Computed values

regular Al-O bond near the interface of Al2O3 on GaN(0001), 1.6 Å into the amorphous Al2O3 from interface 1, the Ga face, (0001), of GaN against Al2O3, total charge 0, reaction: among the atoms of Al-O + H2, a step that breaks Ga-O, O-Al and H-H and forms Ga-H and O-H
functional: HISS
remark: one path at one site in one model; not checked against measurements
E_FS − E_IS: 0.37 eV

amorphous InGaZnO4 (cooled at 3 K/ps), O atom (bonded to 2 In, 1 Ga and 1 Zn; 3.90 Å from the defect) at an O vacancy holding one H (charge -1; as H on metal; the missing O was bonded to 2 In, 1 Ga and 1 Zn; nearest metals In at 1.3 Å, In at 2.1 Å, Ga at 2.3 Å, Zn at 2.7 Å and Ga at 3.4 Å)
functional: LAK on r2SCAN geometries
remark: such values missed their lab check; a learned potential made the glass; metals trap two of the electrons, and in HSE06 such forms are almost never as stable as charge +1
C_Q(¹⁷O): -3.17 MHz

the reaction W(CH2)(CH3)5* → W(CH3)5* + CH2* on Si-terminated tetragonal WSi2(112)
functional: optB88-vdW//rev-vdW-DF2
remark: this method puts whole depositions too far uphill; the surface itself rearranges
reaction energy relative to isolated adsorbed species, without coadsorbate interactions: -0.27 eV

TiSi2 in Cmcm, randomly placed Ti atoms on Si sites, 3.0 per 100 lattice sites, or 5% of the Si sites
functional: r2SCAN on PBEsol geometries
density of states at the Fermi level: 0.30 states/(eV atom)

Si(110), with one F on each top Si atom, etch step (*Si)(*SiF)2SiF + MeOH(g) → (*Si)(*SiF)2Si(OCH3) + HF(g) (MeOH replacing F), 1.25 nm² cell
functional: HSE06-D3(BJ)//r2SCAN+rVV10 with a CCSD(T) cluster correction
remark: not checked against measurements
adsorption energy E_ads before reaction (negative = exothermic): -0.46 eV
ΔE (separated reactants → separated products): 0.05 eV
energy of reaction from infinitely separated reactants to surface-bound products prior to desorption: 0.23 eV
E_des of the gaseous product: -0.18 eV

gaseous CpH, 10 Pa in 100 Pa of N2
functional: unimolecular rate theory on CCSD(T)//PBE0-D3(BJ)
remark: the same calculation in ωB97M-V missed its lab check on main-group rates; faster routes may be missing
lg(k_upper / s⁻¹) at 100 °C, one-step unimolecular decomposition, sum over channels: -31.2
lg(k_upper / s⁻¹) at 200 °C, one-step unimolecular decomposition, sum over channels: -21.0
lg(k_upper / s⁻¹) at 300 °C, one-step unimolecular decomposition, sum over channels: -14.3
lg(k_upper / s⁻¹) at 400 °C, one-step unimolecular decomposition, sum over channels: -9.6
lower-limit temperature for total one-step unimolecular decomposition at 0.01 s⁻¹: 665 °C

gas-phase reaction AlMe(OH)2 → AlMe(OH) + OH
functional: a collision-limit estimate on ωB97M(2)//PBE0-D3(BJ)
remark: not checked against measurements
upper-bound log10 k(p→∞) at 200 °C, with k in s⁻¹: -41.7
upper-bound log10 k(p→∞) at 300 °C, with k in s⁻¹: -31.3
upper-bound log10 k(p→∞) at 400 °C, with k in s⁻¹: -24.0

perovskite SrTiO₃ with 1 Bi and 1 Li both substituting for Sr per 8 formula units, minimum-energy configuration among those sampled, fully optimized, P4mm symmetry, a ≤ b ≤ c in pseudocubic notation
functional: PBEsol on r2SCAN+rVV10 geometries
remark: not checked against measurements
a-axis Born effective charge averaged over the Sr atoms: 2.60 e
average Sr Born charge Z* parallel to b: 2.60 e
mean Z*_cc(Sr): 2.55 e
a-axis Born effective charge averaged over the Bi atoms: 4.49 e
average Bi Born charge Z* parallel to b: 4.49 e
mean Z*_cc(Bi): 3.88 e

single Rh atom on free-standing monolayer 1H-MoTe₂ with a single Mo vacancy, adsorption geometry, 62-atom sheet under periodic boundary conditions
functional: r2SCAN+rVV10
E_HOMO − E_vac (atom side): -4.73 eV
lowest unoccupied level relative to vacuum on the atom side: -4.32 eV

Cu₂Al₃ in P3̄m1
functional: RPBE
remark: not checked against measurements
A_FS (sum of spin-up and spin-down): 24.3 Å⁻²
average Fermi velocity: 9.80 ×10⁵ m/s
density of states at the Fermi level: 0.269 states/(eV atom)

cubic BAs, substitutional Ni on the B site (Ni(B))
functional: DFT-HSE06
remark: less sure for a partly filled d or f shell; a charge may not be stable; this method missed its lab check
charge-state transition level (-/2-) referenced to the VBM: 1.75 eV
charge-state transition level (-/2-) under the CBM: 0.08 eV

hydroxylated (1̄11) face of monoclinic-phase HfO₂ bearing 2.3 terminal and 2.3 bridging OH groups per square nanometer, O atom (bonded to C; accepting an H bond from O; one of 2 alike) of intact adsorbed Mo(CO)6, areal coverage of 0.76 per square nanometer
functional: PBEsol ΔSCF on r2SCAN+rVV10 geometries
remark: not checked against measurements; a bond of the surface opens
core-level O 1s binding-energy shift (relative to O bonded to C in gaseous hexacarbonylmolybdenum): -1.46 eV